crystal, symmetry, case, method, remark, result
orthorhombic intermetallic Hf2Zn3(001), "Cmcm, orthorhombic", 8.4 Å film, DFT-PBEsol, -, surface energy σ 1.85 J/m2
YPd2Sb, -, "(11-20) film, about 11 Å thick (on the ordered crystal's own axes), with Ni for the outermost Pd", DFT-HSE06, -, theoretical bandgap energy 0.00 eV
rhombohedral Sb2ScAlO6, "R3m, rhombohedral", -, DFT-PBEsol, -, electron effective mass m* 0.50 m_0
NaAg2Cl3, I4/mmm, "(100) surface, 7.8 Å film", HISS, -, theoretical bandgap energy 3.86 eV
orthorhombic Ga3PAs2, "C222, orthorhombic", "tin-on-gallium substitution (next to 2 As and 2 P), 4.17% Sn", DFT-HSE06, -, theoretical largest energy gap near the Fermi level 1.522 eV; theoretical energy of the lowest unoccupied state relative to the highest occupied state 0.000 eV
Y6NiPt3Ag6, P-6, -, DFT-r2SCAN, -, mean atomic volume 21.5 A^3/atom
Ru3CoNi2, Cm, "(010) surface, 5.2 Å film", BEEF-vdW, -, work function 4.80 eV
rhombohedral Cd3In2O6 (cadmium indium oxide), "R3m, rhombohedral", -, MACE-MPA-0 (machine-learned potential), -, G_VRH 25.26 GPa; E_VRH 70.52 GPa; elastic tensor component C11 150.4 GPa; elastic tensor component C12 110.2 GPa; elastic tensor component C13 80.67 GPa; elastic tensor component C33 172.3 GPa
triclinic intermetallic Y9Cu2Pd22Au3, "P1, triclinic", far pair, rev-vdW-DF2, -, DOS near EF (about ±0.4 eV) 0.450 states/eV per atom
Ca2MnPt4Ga3, P-4m2, "neutral Ca-on-Pt antisite (site 2 of 3), 30-atom cell", DFT-r2SCAN, -, DOS near EF (about ±0.4 eV) 0.426 states/eV per atom; DOS spin polarization near EF -7.72 %; total spin magnetic moment of the cell 13.13 μB; highest spin moment of any atom 4.096 μB
orthorhombic Sc3CuO (scandium copper oxide), "Cmcm, orthorhombic", "neutral copper vacancy, 30-atom cell", DFT-r2SCAN, -, mean outward displacement of first-shell atoms from the defect site 0.000 Å; displacement d_max of the most displaced host atom 0.047 Å
orthorhombic MgB4 (magnesium boride), "Pnma, orthorhombic", "(001)-oriented surface, 14.8 Å film", DFT-PBEsol, -, work function 3.86 eV
Pd2TeSe3, Pc, "neutral Se-on-Pd antisite (next to 4 Se and 2 Te), 24-atom cell, from the pure elements", DFT-r2SCAN, doubtful: it includes the strain energy of another functional's geometry, formation enthalpy 2.63 eV
monoclinic ordered PbS0.6Se0.4(110), "C2/m, monoclinic", 8.0 Å film, DFT-r2SCAN, -, surface energy σ 0.38 J/m2
Mg3Ga, P-6m2, "(11-20) surface, 9.5 Å film", DFT-PBEsol, doubtful, DOS near EF (about ±0.2 eV) 0.485 states/eV per atom
tetragonal intermetallic MgTa2Pd9, "P4/mmm, tetragonal", "scandium-on-tantalum substitution, 1 in 8", DFT-PBEsol, doubtful, ΔE_sub -2.10 eV